Computed values

HSE06 with spin-orbit coupling where it matters, averaged at 300 K, over all directions run on As2Ba3Cd2F4 (space group I4/mmm) finished: avg. m_h* at the HSE06 level = 0.55 m0